ZnBe3Te4 (P-43m), at 600 K by r²SCAN => frequency below which heat is carried (50%) 53 cm-1, frequency below which heat is carried (90%) 111 cm-1
Ge₃SeS₂ (P2₁/m, No. 11), hole-type charge carriers by HSE06 + spin-orbit coupling => Seebeck coefficient at 600 K (doping 1e+18 per cm³) 562 μV/K, Seebeck coefficient at 600 K (doping 1e+19 per cm³) 365 μV/K, Seebeck coefficient at 600 K (doping 1e+20 per cm³) 179 μV/K, Seebeck coefficient at 600 K (doping 1e+21 per cm³) 57 μV/K
mixed-valence perovskite CsAuI₃ by r2SCAN+rVV10 and r2SCAN => strongest infrared line 47 cm-1, strongest infrared line's intensity 36.8 km/mol, total infrared intensity 133 km/mol, highest polar longitudinal frequency 193 cm-1
KCu₄Se₃ (P4/mmm, No. 123) by r²SCAN => plasma energy (a) 2.6 eV, plasma energy (c) 1.2 eV